Calculated properties

With r²SCAN+rVV10, we obtain for Au(001) on HfO2(100) (polar orthorhombic hafnia structure) (remark: this method failed a lab check: a work of adhesion's change between two substrates) a work of separation of 0.70 J/m^2, a metal–substrate work of adhesion Wa (not exceeding 2σ_metal) of 0.70 J/m^2 and a wetting angle θ of 120 deg.
Calculations on a CoIr/HfO2 gate stack with r²SCAN with HSE06 band edges (remark: a learned potential made the glass; doubtful) yield a Schottky barrier to the valence band of 3.274 eV.
Calculations on a crystalline AlHf/HfSiO4 gate stack, with 4.5 O/nm² at the interface with r²SCAN (remark: a learned potential made the glass) yield a separated-electrode WF of 3.901 eV and an unrelaxed work of adhesion of 2.037 J/m^2.
Calculations on 6H-SiC(000-1) covered by Sm with r²SCAN yield an interface energy per unit area of 1.04 J/m^2.
With dielectric-dependent PBE0, we obtain for Sr0.7Hf0.3O1.3/InGaSb2 (remark: a learned potential made the glass; this method failed its lab check) a calculated band gap of the dielectric of 5.323 eV.
With r²SCAN+rVV10, we obtain for the orthorhombic Ni2Si(001)/GaSe(0001) (P-6m2) interface (remark: this method failed a lab check: work of separation) a work of separation of 0.67 J/m^2.
Calculations on the orthorhombic YScO3(001)/tetragonal AlInP2(100) [zincblende (110)] interface with r²SCAN+rVV10 yield a work of separation of 2.09 J/m^2, a shortest distance across the interface of 1.79 angstrom and an interface dipole potential of -1.56 eV.
With r²SCAN, we obtain for AlN(0001) covered by ZrOs2 an interface energy per unit area of 1.59 J/m^2.
Calculations on Mo0.25W0.75Te2 on MoTeS with r²SCAN+rVV10 with HSE06 band edges (remark: unreliable, as it has next to no gap) yield a conduction band discontinuity ΔEc (positive if higher in Mo0.25W0.75Te2) of 0.986 eV.
Calculations on the cubic YB12(111)/cubic LaNi2(111) interface with r²SCAN+rVV10 yield a work of separation of 4.71 J/m^2, a shortest distance across the interface of 2.19 angstrom and a contact potential difference Φ(YB12) − Φ(LaNi2) of 2.71 eV.
Calculations on a monoclinic Gd3BiO3(100)/cubic GaAs(110) stack with r²SCAN+rVV10 with HSE06 band edges (remark: 4f levels left out) yield a valence band discontinuity ΔEv (positive if higher in Gd3BiO3) of 1.37 eV and a conduction band discontinuity ΔEc (positive if higher in Gd3BiO3) of 0.68 eV.
Calculations on the cubic Pt(111)/cubic TaIr3(111) interface with r²SCAN+rVV10 yield a work of separation of 5.20 J/m^2, a shortest distance across the interface of 2.73 angstrom and a contact potential difference Φ(Pt) − Φ(TaIr3) of 0.45 eV.
With HSE06 with spin–orbit coupling, we obtain for the junction between HgxMg1−xTe (x = 0.5) and CdTe on a (001) CdTe substrate a conduction band discontinuity ΔEc (positive if higher in CdTe) of 0.152 eV, a valence band discontinuity ΔEv (positive if higher in Hg0.5Mg0.5Te) of -0.050 eV, a calculated bandgap of Hg0.5Mg0.5Te of 1.164 eV and a calculated bandgap of CdTe of 1.266 eV.
Calculations on a tetragonal InGaSb2(100) [zincblende (110)]/cubic AlAs(110) stack with r²SCAN+rVV10 with HSE06 band edges yield a valence band discontinuity ΔEv (positive if higher in InGaSb2) of 0.67 eV and a conduction band discontinuity ΔEc (positive if higher in InGaSb2) of -1.19 eV.
With a dielectric-dependent hybrid with spin–orbit coupling, we obtain for the junction between PbSnO3 and LaScO3 on a (001) KNbO3 substrate (remark: this method failed a lab check: barrier for electrons) a conduction band discontinuity ΔEc (positive if higher in LaScO3) of 2.638 eV.
Calculations on 4H-type SiC(11−20) with a Ga(010) overlayer with r²SCAN+rVV10 with HSE06 band edges yield a Schottky barrier to the conduction band of 1.67 eV.